OH-terminated α-cristobalite SiO₂(101) bearing 4.9 single Si–OH groups per square nanometer, O atom (in C3H8AlO2; bonded to C and Al; accepting an H bond from O) of the adsorbed product of the step O-AlMe(OiPr)* + H2O → O-Al(OH)(OiPr)* + CH4 (earlier: AlMe2(OiPr) monomer binds at O-H and loses Me as CH4), adsorbed at an areal density of 0.61/nm²
functional: HSE06 ΔSCF on r²SCAN+rVV10 geometries
remark: its lab check passed, but had no case like this; the product may have lower forms
O 1s core-level binding energy (CLBE, from the surface's pre-adsorption vacuum level, aligned to one measured peak): 536.82 eV
O 1s core-level shift with respect to the substrate line: -1.14 eV

Mo(110) with half a monolayer of O adsorbed at three-fold hollows in a (2×1) pattern, O atom (in OH; bonded to H, and to 3 Mo of the surface; one of 2 alike) of reacted H2O2 (split into 2 × OH (on Mo)), adsorbed at an areal density of 0.89/nm²
functional: RPBE ΔSCF on r²SCAN+rVV10 geometries
remark: other products may be lower
binding energy of the O 1s photoemission line (zero at the Fermi level, calibrated using one measured line): 532.09 eV